r2SCAN with HSE06's shift predicts that amorphous silicon-antimony-tellurium-selenium (8 at.% Si, 22 at.% Sb, 63 at.% Te and 7 at.% Se) (remark: a learned potential made the glass) has an index of refraction (n) for 1550 nm light of 4.378. r2SCAN with HSE06's shift predicts that a-Hf19.3Nb6.6Ti3.6Al3.3O67.2 (remark: a learned potential made the glass) has a calculated Tauc optical gap of 4.24 eV and an index of refraction (n) for 633 nm light of 2.110. r2SCAN+rVV10 gives amorphous Si54Ba23Al12Mg11 oxide (remark: a learned potential made the glass) a density of 3.323 g cm⁻³, a Young's modulus E of 60.5 GPa, a mean cation coordination number of 4.85, an average bond length d_avg of 2.101 Å and a formation energy of -3.13 eV atom⁻¹. r²SCAN gives amorphous Hf63La37 oxide (remark: a learned potential made the glass) a static dielectric constant of 21.7. r2SCAN+rVV10 predicts that a-Si23.6B7.5La2.5Zn2.1O64.3 (remark: a learned potential made the glass) has a density of 2.627 g cm⁻³, a Young's modulus E of 56.0 GPa, a mean cation coordination number of 3.93, an average bond length d_avg of 1.696 Å and a formation energy of -2.88 eV atom⁻¹. r2SCAN with HSE06's shift gives amorphous Ge23Sb11Se42S24 (remark: a learned potential made the glass) an index of refraction (n) for 1550 nm light of 2.467. r2SCAN+rVV10 gives amorphous silicon-carbon-nitrogen-oxygen (21 at.% Si, 42 at.% C, 27 at.% N and 10 at.% O, 3.035 g/cm3) (remark: a learned potential made the glass) a Young's modulus E of 291 GPa, a mean number of nearest neighbours of 3.21, an average bond length d_avg of 1.584 Å, a formation energy of -0.487 eV atom⁻¹ and a hydrostatic pressure P of 8.8 GPa. r2SCAN with HSE06's shift predicts that a-Hf27.9La4.1Si2O66 (remark: a learned potential made the glass) has a calculated Tauc optical gap of 5.55 eV and an index of refraction (n) for 633 nm light of 2.051. r²SCAN predicts that a-La27.7Si7.2Hf3O62 (remark: a learned potential made the glass) has a static dielectric constant of 21.8. r²SCAN predicts that a-Hf18.3Al10.9Si6O64.9 (remark: a learned potential made the glass) has a static dielectric constant of 12.5. r2SCAN with HSE06's shift gives a-Sn24.9In6Al4.2O65 (remark: a learned potential made the glass) an index of refraction (n) for 633 nm light of 2.052. r2SCAN with HSE06's shift gives a-Zn21Sn12.9Ge6.5O59.7 (remark: a learned potential made the glass) an index of refraction (n) for 633 nm light of 2.006. r²SCAN predicts that a-In26.2Al9.8Zn4.9O59 (remark: a learned potential made the glass) has a static dielectric constant of 15.2. r2SCAN+rVV10 predicts that a-Ti18.7Ta12.5O68.8 (remark: a learned potential made the glass) has a density of 5.652 g cm⁻³, a Young's modulus E of 98.2 GPa, a mean cation coordination number of 5.56, an average bond length d_avg of 1.943 Å and a formation energy of -3.16 eV atom⁻¹. r²SCAN predicts that a-Ta22.1Al9O68.8 (remark: a learned potential made the glass) has a static dielectric constant of 14.2. r2SCAN+rVV10 predicts that amorphous Si36B35Y29 oxide (remark: a learned potential made the glass) has a density of 3.225 g cm⁻³, a Young's modulus E of 70.8 GPa, a mean cation coordination number of 4.52, an average bond length d_avg of 1.869 Å and a formation energy of -3.09 eV atom⁻¹.